Task: estimate the RPBE on r²SCAN geometries result for W migration by the vacancy mechanism in V2AlC (P63/mmc) (on Al's site, paired with a vacancy of Al) (remark: the same calculation in r2SCAN missed its lab check; diffusion in real samples may be far faster).
Answer: Q with thermal equilibrium vacancies (relative to bulk Al) 4.02 eV